When ordered In0.25Ga0.25Al0.5P0.75As0.25 in #8 is calculated with DFT (r2SCAN), the formation energy is -0.57 eV atom⁻¹.